Computed values

r²SCAN+rVV10 run on Co(0001)-(1×1)-H with H in fcc sites, reaction MoCl5 → MoCl4* + Cl*, 0.84 nm² cell (remark: the saddle may be that of another motion) finished: Mo–Cl separation at the saddle point for the bond that breaks = 4.01 angstrom, lower limit on the imaginary-mode wavenumber at the TS = 22 1/cm, zero-point correction to the activation energy measured from the separated reactants = -0.01 eV
r²SCAN+rVV10 run on O-precovered W(110) (θ = 0.5 ML, threefold hollows, 2×1 structure), reaction MoOCl4 → MoOCl3* + Cl*, 1.13 nm² cell (remark: a structure isn't fully relaxed) finished: Mo–Cl separation at the saddle point for the bond that breaks = 2.83 angstrom, lower limit on the imaginary-mode wavenumber at the TS = 78 1/cm